Calculated properties

| formula | case | functional | remark | enthalpy change from the free reactants at 298 K [kJ/mol] |
|---|---|---|---|---|
| product complex of the gas-phase silylation Ni(CH2CHCH2)Cp + Si2H6 → Ni(SiH3)Cp + SiH3CH2CHCH2 | total electron spin 0 | PBE0-D3(BJ)//ωB97X-D3(BJ) | not checked against measurements | -63.5 |